Simulation summary

cubic LiNbRuSi [F-43m, #216] was studied in SG4, where its bulk modulus B equals 195 GPa. Within LDA, orthorhombic MgHg2SSe2 [Cmc2_1, #36] is found to have a CBM effective mass of 0.06 mₑ. Within PET-MAD-S 1.6 (machine-learned potential), triclinic Ta2Ga3 [P-1, #2] is found to have a mean atomic volume of 16.3 Å³/atom. Measurements on Sn (Fd-3m) find a band gap of 0.0 eV (α, 300 K). Within HSE06, alpha-Sn [Fd-3m] is found to have a theoretical band gap of 0.00 eV. Mg3Cu2Hg2P4 [P-3m1] was studied in PBEsol, where its D(E) averaged from about 0.4 eV below to about 0.4 eV above EF equals 0.177 states/eV per atom. orthorhombic CsLaCdSe3 [Cmcm, #63] was studied in PBEsol, where its directionally averaged hole effective mass (harmonic mean) equals 0.604 mₑ. Within HSE12, tetragonal K2HgSiTe4 [P4_2/mcm, #132] (P-42m order with 0% unlike pairs) (remark: doubtful: it includes the strain energy of another functional's geometry) is found to have an energy relative to the ordered I-42m structure of 94.82 meV/atom. Within r2SCAN, InScSe2 [P4/mmm] is found to have a D(E) averaged from about 0.2 eV below to about 0.2 eV above EF of 0.666 states/eV per atom and an average Fermi velocity of 4.805 10⁵ m/s. Within PBEsol+D3(BJ), hexagonal β-CuCNS (+1.12% shear strain between [0001] and [11-20]) is found to have a directionally averaged hole effective mass (harmonic mean) of 0.821 mₑ. Within RS-DDH, rhombohedral BaGe7P12 [R-3, #148] is found to have a theoretical direct gap Eg,dir of 1.600 eV. hexagonal MnAl6Ge2 [P-62m, #189] was studied in OFR2, where its D(E) averaged from about 0.2 eV below to about 0.2 eV above EF equals 0.339 states/eV per atom. Within vdW-DF-C09, orthorhombic TiNi6Al [Pmm2, #25] is found to have a ΔEf of -0.44 eV/atom.